GGA-PBEsol run on L12 TiZn3 (111), film 11.1 angstroms in thickness finished: mean NN distance = 2.676 angstrom, distance between the top and bottom atomic planes of the slab = 8.847 angstrom, shortest nearest-neighbor distance = 2.631 angstrom